Computed values

Compound  Space group  experiment  Method  Result
Na4RuH6  R-3c, no. 167  -  DFT (r2SCAN)  energy above hull 0.0 meV/atom; cohesive energy 2.59 eV/atom; density 2.49 g/cm³
sodium tetratitanate  C2/m, no. 12  -  DFT (r2SCAN)  energy above hull 28 meV/atom; cohesive energy 6.16 eV/atom; density 3.43 g/cm³
Ba4Co3NbO12  P1, no. 1  -  r²SCAN+U  energy above hull 0.0 meV/atom; density 6.51 g/cm³
BaMnF6  R-3m  density 4.58 g/cm³ (BaGeF6 type, X-ray density)  r²SCAN+U  energy above hull 0.0 meV/atom; density 4.61 g/cm³